First-principles data

Ba2Pt6GaP [R-3m]
functional: r2SCAN
absorption cross section per particle volume (C_abs/V) for a small sphere immersed in water, 400 to 700 nm: 15 μm²/μm³
absorption cross section per particle volume (C_abs/V) for a small sphere immersed in water, 700 to 1350 nm: 5.6 μm²/μm³

NbNiIr [P63/mmc]
functional: r2SCAN
absorption cross section per particle volume (C_abs/V) for a small sphere immersed in water, 400 to 700 nm: 7.0 μm²/μm³
absorption cross section per particle volume (C_abs/V) for a small sphere immersed in water, 700 to 1350 nm: 3.8 μm²/μm³